a free-standing (110) film of 12 cation layers cut from monoclinic (P21/c) HfO2, bare
functional: r²SCAN+rVV10
remark: not checked against measurements
mean bond length in cation plane 1 from each surface, averaged over both sides: 2.063 Å
mean bond length in cation plane 2 from each surface, averaged over both sides: 2.122 Å
mean bond length in cation plane 3 from each surface, averaged over both sides: 2.117 Å
mean bond length in cation plane 4 from each surface, averaged over both sides: 2.124 Å
mean bond length in cation plane 5 from each surface, averaged over both sides: 2.124 Å
mean bond length in cation plane 6 from each surface, averaged over both sides: 2.125 Å

isolated slab with 8 metal-atom layers built from bulk antipolar Pbca ZrO2 in the (201) orientation, indices based on a 10.1 × 5.3 × 5.1 Å unit cell, bare surfaces
functional: r²SCAN+rVV10
remark: not checked against measurements
mean bond length in cation plane 1 from each surface, averaged over both sides: 2.061 Å
mean bond length in cation plane 2 from each surface, averaged over both sides: 2.150 Å
mean bond length in cation plane 3 from each surface, averaged over both sides: 2.168 Å
mean bond length in cation plane 4 from each surface, averaged over both sides: 2.152 Å

unsupported (010) nanosheet comprising 2 cationic layers of orthorhombic Pbcn-Hf0.5Zr0.5O2, indices in the a, b, c = 4.9, 5.7, 5.2 Å setting, Hf/Zr alternating plane by plane, adsorbate-free
functional: r²SCAN+rVV10
remark: not checked against measurements; it may have no barrier to the lower form; only metastable
average bond length d_avg in cation layer 1 counted from the side where the vacuum level is higher: 2.033 Å
average bond length d_avg in cation layer 2 counted from the side where the vacuum level is higher: 2.030 Å